Calculated properties

Li₂FeScSi₄O₁₂ (C2, #5) by r2SCAN+U -> formation energy -2.97 eV atom⁻¹
Sc₂MoO₆ (P4₂/mnm, #136) by HSE06, on the structure from r2SCANh, of the electrons alone, at long wavelengths -> n (HSE06) 2.247, Δn (HSE06) 0.090
Cu₂Mg(PO₄)₂ (P2₁/c, #14) by r2SCAN+U -> theoretical Eg^dir 2.31 eV
Ca₄CdSe₅ (R3m, #160), (11-20) surface plane by DFT (r2SCAN) -> E_vac − E_VBM 5.24 eV
Ga2AlN3 (Imm2) by DFT (r2SCAN) -> formation energy -0.97 eV atom⁻¹
LiPtIn₄ (I4/mcm, #140) by DFT (r2SCAN) -> bulk modulus B0 66 GPa
ZnMn2Se4 (Fd-3m) by r2SCAN, with independent particles -> film k at 193 nm 1.50, optical constant n of the film at a wavelength of 193 nm 1.79
CaMg₁₄ZnO₁₆ (I4/mmm, #139) by Boltzmann equation in r2SCAN -> ratio of κL in the most conductive direction to that in the least conductive at 300 K (Boltzmann transport, r²SCAN) 1.01, smallest eigenvalue of the κL tensor at 300 K (r2SCAN-BTE) 17.11 W/m-K, ⟨Γ/ω⟩ (phonon BTE, r2SCAN, 300 K) 1.05 %, directionally averaged lattice thermal conductivity κL at 300 K from the r2SCAN phonon BTE 17.17 W/m-K, r2SCAN orientationally averaged lattice thermal conductivity κ_lat for 20 nm grains at 300 K 5.58 W/m-K
CdGa₄Sb₄Se (Cm, #8) by DFT (r2SCAN) -> bulk modulus B0 52 GPa
SrVO₂(PO₄) (P2₁/c, #14) by DFT (r2SCAN) -> shear elastic modulus 38 GPa, elastic modulus (E) 100 GPa
TiV₂O₄ (Cmmm, #65), (201) surface plane by r2SCAN+rVV10 -> E_vac − E_VBM 3.10 eV
Zn₂VO₄ (Imma, #74) by Boltzmann equation in r2SCAN+U -> proportion of κ_lat due to intermode phonon tunnelling at 300 K (Boltzmann transport, r²SCAN+U) 9.61 %, mean phonon Γ/ω at 300 K (r2SCAN+U BTE) 3.62 %